Formula & Method & Remark & Migration barrier of the pair of substitutional Ti and a vacancy on Ru sites (along [1-210]) [eV] & Migration barrier of the pair of substitutional Ti and a vacancy on Ru sites (along [10-1-2]) [eV] \\
\hline
titanium diffusion along the (10-11)[1-210] symmetric tilt grain boundary in hexagonal close-packed ruthenium & r²SCAN & this method missed its lab check & 1.81 & 2.50 \\